- trigonal GeVAsO6 (P312, #149): DFT-PBEsol (remark: without LO-TO splitting) maximum zone-center phonon frequency (no LO-TO splitting) 677 cm^-1
- rutile niobium(IV) oxide, under an applied pressure of 2.5 GPa: DFT-HSE06 (remark: without LO-TO splitting) maximum zone-center phonon frequency (no LO-TO splitting) 672 cm^-1
- tetragonal Y2RuZn (P4/mmm, #123): DFT-HSE06 (remark: without LO-TO splitting) maximum zone-center phonon frequency (no LO-TO splitting) 204 cm^-1
- tetragonal Mg2HgZn2Se5 (I-4m2, #119), under an applied pressure of 1 GPa: DFT-PBEsol (remark: without LO-TO splitting) maximum zone-center phonon frequency (no LO-TO splitting) 335 cm^-1
- AgInGeSe4 (I-4): DFT-r2SCAN (remark: without LO-TO splitting) maximum zone-center phonon frequency (no LO-TO splitting) 273 cm^-1
- hexagonal AgAuAl2O4 (P-6m2, #187), +2% uniaxial deformation along [0001]: DFT-PBEsol (remark: without LO-TO splitting) maximum zone-center phonon frequency (no LO-TO splitting) 761 cm^-1
- ZnSc2GeO6 (P-3m1): rVV10 (remark: without LO-TO splitting) maximum zone-center phonon frequency (no LO-TO splitting) 674 cm^-1
- monoclinic aluminium sulphide (C2/m, #12), (001) in-plane biaxial strain of -3%, no out-of-plane cell relaxation: HSE06+D3(BJ) (remark: without LO-TO splitting) maximum zone-center phonon frequency (no LO-TO splitting) 590 cm^-1
- Ga3AlAs2Sb2 (R3m): DFT-r2SCAN (remark: without LO-TO splitting) maximum zone-center phonon frequency (no LO-TO splitting) 362 cm^-1
- monoclinic Cu2VTeS3 (Cm, #8), under biaxial strain of -0.75% in the (001) plane: rVV10 (remark: without LO-TO splitting) maximum zone-center phonon frequency (no LO-TO splitting) 448 cm^-1
- monoclinic Cd2C3 (C2/m, #12), using the Mg2C3 cell parameters: DFT-r2SCAN (remark: without LO-TO splitting) maximum zone-center phonon frequency (no LO-TO splitting) 1757 cm^-1
- Be4TeS3 (Pm): rVV10 (remark: without LO-TO splitting) maximum zone-center phonon frequency (no LO-TO splitting) 616 cm^-1